At the DD-PBE0 on HSE06 geometries level, an Au atom occupying a Hf lattice site in HfZrO4 (HZO) in Pc, No. 7 (polar orthorhombic phase, Hf and Zr in alternate (001) planes, charge 0, spin 1/2, about C1 symmetry) shows a total gold spin population of 0.34 electrons, a total hafnium spin population of 0.00 electrons, a total oxygen spin population of 0.67 electrons and a total zirconium spin population of 0.00 electrons.